DFT results

## KLiCdTe2 [P3m1]
r2SCAN+rVV10 results
theoretical E$_{g}$^dir: 1.40 eV

## Mg3Pd3SnSb2 [I-4m2], wavelength: 633, thickness: 10
PBEsol results
color coordinate b*: -9
C*$_{ab}$: 47
integrated solar absorptance A$_{sol}$ of an optically flat surface: 33 %
visible light transmission (VLT) at 10 nm film thickness: 74 %
energy width of the hyperbolic regime: 0.00 eV
polarization-dependent reflectance difference (633 nm): 6 points